Calculated properties

Crystal  Case  Theory  Remark  Result
Hf₀.₅Zr₀.₅O₂ (polar orthorhombic, No. 29) doped with Ga and P on 6.25% and 6.25% of the cation sites respectively  no applied stress, random alloy modelled by one Hf₁₄Zr₁₄Ga₂P₂O₆₄ SQS, single-domain, axis convention: 1 the longest axis, 3 parallel to P on the fluorite-referenced branch  HSE  not checked against measurements; functionals disagree widely  piezoelectric constant d33 0.7 pm/V; piezoelectric constant d33,f of a clamped film (along c) -2.43 pm/V
ZrO₂ (polar orthorhombic, No. 29) doped with Ge and Sn on 6.25% and 6.25% of the cation sites respectively  no applied stress, random alloy modelled by one Zr₂₈Ge₂Sn₂O₆₄ SQS, single-domain, axis convention: 1 the longest axis, 3 parallel to P on the fluorite-referenced branch  GGA-PBEsol  not checked against measurements; uncertain, as one strain is very soft  piezoelectric constant d33 -3.5 pm/V; piezoelectric constant d31 -10.9 pm/V; piezoelectric constant d32 -3.1 pm/V; piezoelectric constant d15 -10.5 pm/V; piezoelectric constant d24 11.8 pm/V